DFT results

compound  space group  method  d_avg (Cu site to first-shell neighbours) [Å]
TaNbWCu₃  Pm, monoclinic  r2SCAN  2.835